CsRbO2 [Imm2], (100) surface, 4.2 Å film
functional: DFT (r2SCAN)
surface energy σ: 0.35 J m-2

YSc2AlN4 [R3m], neutral Sc vacancy (site 2 of 2), 32-atom cell, from the pure elements
functional: MACE-MPA-0 (machine-learned potential)
ΔEf: 7.88 eV